With PBEsol + defect scattering theory, we obtain for Al vacancy in HfAl [Cmcm] (remark: not checked against measurements) an orientationally averaged specific residual resistivity (dilute limit) of 29.3 μΩ cm per at.%.
With ωB97X-D3(BJ), we obtain for gaseous MoCp2(NH2)2⁻ (doublet, anion of: diamidobis(cyclopentadienyl)molybdenum) (remark: a ground state's spin is unsure) a nitrogen–molybdenum–nitrogen angle of 77 degrees.